DFT results

Al3Ga5Te2Se2S4, sheet by GGA-PBE (remark: doubtful) => electron affinity 3.8 eV
(112̄0) trigonal ScGaN₂ surface (space group No. 156), 10.1 Å slab by GGA-PBEsol => electron affinity 2.5 eV
monoclinic W₂SSe₃ (space group No. 10), 2D sheet, thickness 1 layer by PBE+D3(BJ) (remark: doubtful) => electron affinity 3.4 eV
(100) orthorhombic In₂AlP₂Sb surface (space group No. 44), 4.2 Å slab by GGA-PBEsol => electron affinity 3.8 eV